First-principles data

| Formula | Symmetry | Case | Functional | Remark | Result |
|---|---|---|---|---|---|
| BaMg2Cu | R3m, rhombohedral | - | SCAN | - | density of states within about 0.2 eV of the Fermi energy 0.662 states/eV per atom; average Fermi velocity 4.968 10⁵ m/s |
| RbLaSnBr6 | P312, trigonal | under biaxial strain of +1% in the (11-20) plane | PBEsol | - | energy relative to the unstrained structure 0.225 meV atom⁻¹; mean biaxial stress (tension positive) 0.088 GPa |
| Hg4STe3 | P3m1, trigonal | - | r2SCAN+D3(BJ) | - | ΔEf -0.2 eV atom⁻¹ |
| Li2SnGeSe3S | Cm, monoclinic | - | PBEsol | - | ΔEf -0.7 eV atom⁻¹ |
| BaF2 | P-62m | - | BLYP | - | energy relative to the fluorite phase 58.55 meV atom⁻¹ |
| Rh2ZnMg | P4/mmm, tetragonal | - | AM05 | - | ΔEf -0.4 eV atom⁻¹ |
| Cd2Al | Cmmm, orthorhombic | - | HSE06 | - | minimum optical phonon frequency ω_min at the Γ point (imaginary modes negative) 48.34 cm-1 |
| TiTa2Sb | Ama2 | - | mBEEF | doubtful: the average over energy may be far from the value at the Fermi level itself, and can even change the other way | density of states within about 0.2 eV of the Fermi energy 1.029 states/eV per atom |